Computed values

ordered InP$_{0.8}$As$_{0.2}$ in R3m
functional: DFT (r2SCAN)
harmonic mean of the directional hole effective masses: 0.152 m_0

MoWS$_2$Te$_2$ in P$\bar{6}$m2, -1.5% uniaxial strain along [1-100]
functional: rVV10
lowest q = 0 optical phonon frequency ν$_{opt}$ (minus sign if imaginary): 23.78 cm^-1